Calculated properties

| compound | case | method | remark | result |
|---|---|---|---|---|
| amorphous Si3N4 with 4.3 F and 4.3 NH per nm² | band of the bend of NH bonded to two Si (mixed with the antisymmetric Si-N stretch of NH bonded to two Si; the higher in wavenumber of 2 such; 4 modes per cell), 1.2 nm² cell | GGA-PBEsol | not checked against measurements; one small patch, and a learned potential made the glass; rough, from few k-points | in-plane infrared intensity I_x + I_y per cell 1500 km/mol |
| hydroxylated α-cristobalite SiO2(101) (single silanols, 4.9 OH/nm²) | band of the bend of OH bonded to Si (the lower in wavenumber of 2 such; one mode per cell) at the reacting site after the step O-HfCl3* + NH3 → O-HfCl2(NH2)* + HCl (earlier: HfCl4 binds at O-H and loses Cl as HCl), cell area 1.6 nm² | GGA-PBEsol | not checked against measurements; the product may have lower forms; less sure, as it couples to atoms that were held | IR band intensity per simulation cell (electric field along the surface normal) 35 km/mol |
| clean Si(111)-2×2 with adatoms | band of the scissor of BH2 bonded to Si (one mode per cell) at the reacting site after the step BH3(g) → BH2* + H* (at an adatom and the nearest rest atom (bare Si and bare Si)), cell area 1.5 nm² | GGA-PBEsol | not checked against measurements; the product may have lower forms; rough, from few k-points | in-plane infrared intensity I_x + I_y per cell 45 km/mol |
| (0001)-oriented α-Al2O3 with a hydroxylated surface (15.3 bridging OH sites/nm²) | band of the rock of CH3 bonded to Si (mixed with the antisymmetric Si-C stretch of CH3 bonded to Si; the 3rd highest in wavenumber of 3 such; 2 modes per cell) at the reacting site after the step O-H* + SiMe3(NMe2) → O-SiMe3* + HNMe2, cell area 1.4 nm² | rev-vdW-DF2 | not checked against measurements; the product may have lower forms | IR band intensity per simulation cell (electric field along the surface normal) 14 km/mol |
| hydroxylated monoclinic HfO2(-111), with 2.3 terminal OH and 2.3 bridging OH per nm² | band of the Si-N stretch of N bonded to two C, Hf and Si (mixed with the skeletal bend at N bonded to two C, Hf and Si; symmetric Si-C stretch of CH3 bonded to Si; one mode per cell) at the reacting site after the step O-H* + SiMe2(NMe2)2 → O-SiMe2(NMe2)* + HNMe2, 1.3 nm² cell | GGA-PBEsol | not checked against measurements; the product may have lower forms; rough, from few k-points | in-plane infrared intensity I_x + I_y per cell 46 km/mol |